{"compound": "α-Ga2O3", "system": "-2% strain applied along the [0001] axis", "method": "HSE06@PBE", "theoretical minimum vertical band gap [eV]": 4.624, "experiment": "unstrained Ga2O3 (α (corundum), R-3c): smallest direct gap = 5.3 eV"}
{"compound": "In2GaAlO6", "space_group": "P-6m2", "method": "GGA-PBE", "unit cell dimension a [Å]": 3.324, "lattice parameter c [Å]": 12.10, "ρ_calc [g/cc]": 6.054, "average nearest-neighbor distance ⟨dNN⟩ [Å]": 1.984, "shortest In nearest-neighbour distance [Å]": 2.202, "distance from indium to the furthest atom in its first coordination sphere [Å]": 2.203}